DFT results

compound, case, functional, remark, log10 of the uptake rate on H-terminated SiGe over that on HfO2 (150 °C), log10 of the uptake rate on H-terminated SiGe over that on HfO2 (250 °C)
"Si0.5Ge0.5(100)-(2×1), with one H on each dimer atom versus amorphous HfO2 with 6.7 OH per nm²", "initial uptake of tetrakis(dimethylamido)hafnium after the inhibitor (dimethylamino)trimethylsilane (100 Pa; a layer with a one-molecule gap in each cell wherever it stays), at 10 Pa precursor", transition-state theory on r2SCAN+rVV10 (no better than guessing on published processes), "this method missed its lab check on sticking probabilities; first steps on ideal surfaces, not a film's selectivity; one patch of a glass that a learned potential made; this approach missed its lab check on selectivity; uptake on H-terminated SiGe may be too low; uptake on HfO2 is rough", -2.8, -3.5